crystal; symmetry; case; functional; remark; result
corundum (alumina); -; Ru_Al center, charge 0, spin 1/2, about C3 symmetry, nucleus: O with 4 Al at 1.84 to 1.99 Å, 4.38 Å from the atom with the most spin, mean of 3 alike; DD-PBE0 on HSE06 geometries; -; "isotropic ¹⁷O hyperfine coupling a -1.25 MHz; axial ¹⁷O hyperfine coupling b (A∥ = a + 2b) -0.34 MHz; quadrupole coupling eQVzz/h of ¹⁷O 2.25 MHz; net spin on the atom (in its Voronoi cell) 0.001 electrons"
low quartz (silica); -; (S_O–O_i) defect complex, charge +1, spin 1/2, about C1 symmetry, nucleus: O with 2 Si at 1.59 to 1.63 Å, 2.93 Å from the atom with the most spin; HSE06; -; "isotropic ¹⁷O hyperfine coupling a -1.93 MHz; axial ¹⁷O hyperfine coupling b (A∥ = a + 2b) -2.48 MHz; quadrupole coupling eQVzz/h of ¹⁷O -4.98 MHz; field-gradient asymmetry η 0.16; net spin on the atom (in its Voronoi cell) 0.014 electrons; net p spin on the atom (in its PAW sphere) 0.011 electrons"
monoclinic gallium oxide; -; (C_O–Fe_Ga) defect complex, charge +3, spin 2, on the Ga site with 6 O at a mean 2.00 Å and the O site with 3 Ga at a mean 1.87 Å, about Cs symmetry, nucleus: O with 3 Ga at 1.93 to 2.03 Å and 1 Fe at 1.97 Å, 1.97 Å from the atom with the most spin, mean of 2 alike; r²SCAN on HSE06 geometries; in a test radical the isotropic part was over 25% off the all-electron value; "isotropic ¹⁷O hyperfine coupling a -10.4 MHz; axial ¹⁷O hyperfine coupling b (A∥ = a + 2b) -1.97 MHz"
HfZrO4; Pc; Si on Hf's site next to W on Hf's site, polar orthorhombic phase, Hf and Zr in alternate (001) planes, charge +1, spin 1/2, about C1 symmetry, nucleus: O with 1 W at 2.08 Å and 2 Zr at 2.11 to 2.17 Å, 2.08 Å from the atom with the most spin; HSE06; -; "isotropic ¹⁷O hyperfine coupling a -1.06 MHz; axial ¹⁷O hyperfine coupling b (A∥ = a + 2b) -5.66 MHz; quadrupole coupling eQVzz/h of ¹⁷O -1.75 MHz; field-gradient asymmetry η 0.88; net spin on the atom (in its Voronoi cell) 0.039 electrons; net p spin on the atom (in its PAW sphere) 0.016 electrons"
hafnium silicate; No. 141; (Si_Hf–Si_Hf) defect complex, charge +3, spin 3/2, about C1 symmetry, nucleus: O with 1 Si at 1.68 Å and 1 Hf at 2.18 Å, 2.82 Å from the atom with the most spin; HSE06; -; "isotropic ¹⁷O hyperfine coupling a -17.7 MHz; axial ¹⁷O hyperfine coupling b (A∥ = a + 2b) -41.6 MHz; quadrupole coupling eQVzz/h of ¹⁷O -13.6 MHz; field-gradient asymmetry η 0.65; net spin on the atom (in its Voronoi cell) 0.818 electrons; net s spin on the atom (in its PAW sphere) 0.013 electrons"
polar orthorhombic hafnium oxide; No. 29; (Si_Hf–Ti_Hf) defect complex, charge -3, spin 3/2, about C1 symmetry, nucleus: O with 1 Si at 1.67 Å, 1 Hf at 2.11 Å and 1 Ti at 2.20 Å, 2.2 Å from the atom with the most spin; DD-PBE0 on HSE06 geometries; "a state with opposed spins is lower; the ground state is unsure; the electron may be partly the host's own"; "isotropic ¹⁷O hyperfine coupling a -13.5 MHz; axial ¹⁷O hyperfine coupling b (A∥ = a + 2b) -2.96 MHz; net spin on the atom (in its Voronoi cell) 0.090 electrons"
monoclinic zirconia; No. 14; (La_Zr–H_i) defect complex, charge -1, spin 1/2, about C1 symmetry, nucleus: O with 4 Zr at 2.14 to 2.26 Å, 2.19 Å from the atom with the most spin; DD-PBE0 on HSE06 geometries; this charge is never the stable one; "isotropic ¹⁷O hyperfine coupling a -0.36 MHz; axial ¹⁷O hyperfine coupling b (A∥ = a + 2b) -6.54 MHz; quadrupole coupling eQVzz/h of ¹⁷O -0.62 MHz; net spin on the atom (in its Voronoi cell) 0.076 electrons"
magnesium oxide; No. 225; (Na_Mg–Ti_Mg) defect complex, charge 0, spin 1/2, about Cs symmetry, nucleus: O with 5 Mg at 2.11 to 2.13 Å and 1 Ti at 2.12 Å, 2.12 Å from the atom with the most spin; r²SCAN on HSE06 geometries; in a test radical the isotropic part was over 25% off the all-electron value; "isotropic ¹⁷O hyperfine coupling a -2.12 MHz; axial ¹⁷O hyperfine coupling b (A∥ = a + 2b) -3.30 MHz"